First-principles data

Calculations on a P3̄m1 CaZn₂P₂ (0001)/F4̄3m GaP (111)B junction with r2SCAN+rVV10 yield a work of separation of 1.30 J/m², a shortest distance across of 2.25 Å and an interface dipole of 0.0792 eV.